- Ti2Mo3 [R-3m], (11-20) surface, 11.0 Å film: r2SCAN N(E) within ~0.2 eV of EF 1.003 states/eV per atom
- wurtz-stannite Cu2CdSiS4, vanadium on the silicon site, substitution level 1/4: r2SCAN net μ_spin per cell 1 μB, maximum site-projected spin moment 1.162 μB
- chalcopyrite BeGeN2 (110), 4.4 Å thick film: HSE06 IP 6.37 eV
- rhombohedral cesium strontium bromide (11-20) [R-3, #148], 8.1 Å thick film: sX-LDA theoretical energy band gap 4.89 eV
- cubic Rb2MgCdF6 [Fm-3m, #225], neutral fluorine self-interstitial (F_i), supercell size: 30 atoms: PBEsol theoretical largest energy gap near the Fermi level 4.097 eV, theoretical E_LUMO − E_HOMO 0.936 eV
- monoclinic MgTl2Cl4 [C2/m, #12], oxygen on the chlorine site (OCl) (2-fold site), 8.33% O-doped: r2SCAN net μ_spin per cell 1 μB, maximum site-projected spin moment 0.293 μB
- orthorhombic BaSrZrS2Te2 [Cmcm, #63]: N12 (remark: doubtful: the cell and its end members may not have kept one structure) ΔH_mix relative to Ba2ZrS2Te2 (I4/mmm) and Sr2ZrS2Te2 (I4/mmm) 3.748 meV per atom
- IrRh3, film, in (111) orientation,, thickness ~11 Å, Pt replacing the outermost Ir atoms: PBEsol average nearest-neighbor distance 2.648 Å, distance between the outermost atomic planes 8.832 Å, substituent–host nearest-neighbor distance in the film 2.682 Å
- In4Sn [P4/nbm]: PBEsol N(E) within ~0.2 eV of EF 0.493 states/eV per atom
- Ta7NbPb [Imm2]: PBEsol (remark: doubtful: the cells may differ in a second way, such as a distortion that only some of them made, so their differences needn't come from the stated change) N(E) within ~0.4 eV of EF 0.894 states/eV per atom, ΔH_mix relative to Nb8Pb (I4/mmm) and Ta8Pb (I4/mmm) -0.186 meV per atom
- Pt9InSn2 [P4/mmm], Au substituting for Pt (site 3 of 4), 1 in 36: HSE06 N(E) within ~0.4 eV of EF 0.345 states/eV per atom
- rhombohedral FrCrSe2 [R3m, #160]: r2SCAN+SOC hole effective mass mh* harmonically averaged over directions 0.497 m₀, maximum site-projected spin moment 3.245 μB, largest magnitude of the atomic orbital moment μL 0.003 μB
- monoclinic Au6AgIn3 (100) [P2_1/m, #11], 8.2 Å thick film: HSE06 WF 4.25 eV
- orthorhombic ordered Sn0.375Si0.125Ge0.5 [Amm2, #38], neutral germanium vacancy (VGe) (site 3 of 3), supercell size: 32 atoms: r2SCAN avg. 1NN radial relaxation around the defect (+ outward, − inward) -0.661 Å, maximum change in position of a host atom 2.539 Å
- orthorhombic BaAg [Pnma, #62]: SOGGA N(E) within ~0.2 eV of EF 0.700 states/eV per atom
- Ge3Si6C [Imm2], neutral Si vacancy (site 4 of 6), 50-atom cell, from the pure elements: r2SCAN formation energy 2.14 eV